rhombohedral Be2Hg3Te5 (space group R-3m, no. 166) by DFT (PBEsol) -> formation energy 0.0 eV per atom
HfTaTeSSe2 (space group C2/m), -0.8% biaxial strain in the (010) plane by rev-vdW-DF2 -> DOS near EF (about ±0.4 eV) 0.407 states/eV per atom, ΔE vs. the undeformed cell 0.889 meV/atom, average in-plane stress (σxx + σyy)/2 (tensile > 0) -0.687 GPa
orthorhombic TaMo2TiSi4 (space group Pmm2, no. 25), (100)-plane biaxial strain: +1.2% by vdW-DF3-opt1 (remark: doubtful) -> DOS near EF (about ±0.2 eV) 0.460 states/eV per atom
Mn3Sn2 (space group Pnma), -0.75% biaxial strain in the (001) plane by hybrid DFT (HSE06) (remark: doubtful) -> average volume per atom 21 Å3/atom